low-quartz SiO2 (0001) surface covered with geminal silanols at 9.7 OH groups per nm², etch step (*O)SiF3 + ClF3(g) → *OClF2 + SiF4(g) (ClF3 breaking the last Si-O back bond; once the site has reacted with 1 HF), 1.44 nm² supercell
functional: transition-state theory on HSE06-D3(BJ)//r2SCAN+rVV10
remark: r2SCAN+rVV10 missed its lab check on barriers; a lower path may exist
log10 of the rate of passage through the TS in s⁻¹ per free site from the gas-phase reactant at 1 Torr and 25 °C: -20.3
log10 of the rate of passage through the TS in s⁻¹ per free site from the gas-phase reactant at 1 Torr and 250 °C: -11.8
log10 of the rate of passage through the TS in s⁻¹ per free site from the gas-phase reactant at 1 Torr and 600 °C: -7.1
log₁₀ of the surface reaction rate constant k (s⁻¹) from the adsorbed state at 25 °C: -13.9
log₁₀ of the surface reaction rate constant k (s⁻¹) from the adsorbed state at 250 °C: -3.5
log₁₀ of the surface reaction rate constant k (s⁻¹) from the adsorbed state at 600 °C: 2.0